DFT results

When a sheet of ZrS2Br2 [P-1] (1 layer) is calculated with r2SCAN+D3(BJ)-ATM, the conduction band minimum below the vacuum level is 4.5 eV. When a (100) thin film of strontium oxide SrO2 (thickness ≈ 10 Å) is calculated with HSE06, the conduction band minimum below the vacuum level is 1.1 eV. We ran r2SCAN+D3(BJ) on a freestanding sheet of HfPt4S4Se6 [Cm, No. 8] (layer count 2) (remark: doubtful) and found that its conduction band minimum below the vacuum level is 4.9 eV. When a sheet of CoSbS3 [C2/m] (2 layers) is calculated with r2SCAN, the conduction band minimum below the vacuum level is 5.1 eV. We ran HSEsol on a (010) slab of IrSiTe [P21/c, No. 14] (thickness t = 6.3 Å) and found that its conduction band minimum below the vacuum level is 4.7 eV. We ran r2SCAN+D3(BJ)+SOC on a (110) slab of tin germanide SnGe3 [I-42d, No. 122] (6.3 Å slab, dangling bonds saturated with H) and found that its conduction band minimum below the vacuum level is 3.4 eV. We ran LDA on a freestanding sheet of yttrium gallium iodide YGaI4 [C2/m, No. 12] (1 layer thick) and found that its conduction band minimum below the vacuum level is 4.3 eV. When a (100) slab of TiGeO4 [C2/m, No. 12] (thickness t = 9.3 Å) is calculated with HSE06, the conduction band minimum below the vacuum level is 3.6 eV.